First-principles data

PBE predicts that the WGeSi (110) surface [I4mm] (9.3 Å film) has a ⟨dNN⟩ of 2.562 angstrom, a film thickness measured between the outermost atomic centers of 7.380 angstrom and a shortest interatomic distance d_min of 2.507 angstrom.
PW91 predicts that the FeB-type hafnium monosilicide (001) surface [Pnma] (15.6 Å film) has a mean density of states in a window of roughly ±0.2 eV centred on EF of 0.552 states/eV per atom.